Within r2SCAN+rVV10, SrMgBiSb in P4/nmm, #129 is found to have an average volume per atom of 31 Å3/atom.